DFT results

compound & space group & theory & result \\
\hline
YZr₂Co₂ & I4/mmm, tetragonal & r²SCAN & largest spin moment within a sphere 0.56 μB \\
KSc(C₂O₄)₂·2H₂O & P6₂22, hexagonal & r²SCAN+rVV10 & gap slope with pressure 21.6 meV/GPa; calculated gap slope with log volume -1.00 eV; calculated least direct gap slope with log volume -0.17 eV; hydrostatic bulk modulus 46.4 GPa \\
SrPdIn₂Si & I4mm, tetragonal & r²SCAN & electrons per atom (filled shells, Si 3p) 3.1; band centre from the Fermi level (filled shells, Si 3p) -2.69 eV \\
MoSb₂S & C2/m, monoclinic & r²SCAN & density 6.32 g/cm³ \\
SrV₄O₁₀ & Cm, monoclinic & r²SCAN+U & electron density of states mass 2.1 m_e; effective density of conduction states at 300 K 7.4e+19 per cm³; distance to the next conduction band of its spin 0.36 eV; distance to the conduction bottom of the other spin 0.36 eV; hole mass 6.1 m_e; hole density of states mass 7.2 m_e \\
C₁₈H₁₄Cl₄CuN₄O₁₀ & P1̄, triclinic & HSE06 & calculated least direct gap 2.10 eV \\
Cs₂LiHg₃F₁₂ & R3̄, rhombohedral & r²SCAN & magnetic moment 0.00 μB per atom \\
CaSeO4 & P21/c & r²SCAN & volume 14.3 Å³ per atom \\